Calculated properties

Compound; Space group; Case; Functional; Remark; Result
Ta2Mn2FeAl; Cmcm; -; HISS; -; calculated band gap 0.00 eV
RuPt; P4/mmm; +1.12% shear strain between [001] and [100]; DFT-LDA; -; "average DOS within approximately ±0.2 eV of the Fermi level 1.297 states/eV per atom; mean Fermi speed 4.978 10⁵ m/s; E_strain 1.245 meV atom⁻¹; shear stress σs 2.521 GPa"
MgCrMn2B4; Pmmm; -; SOGGA; doubtful: it includes the strain energy of another functional's geometry; ΔHf -0.44 eV/atom
CaGaAsO; P63mc; +1.5% shear strain between [0001] and [1-100]; DFT-LDA; -; electron band mass 0.12 m_0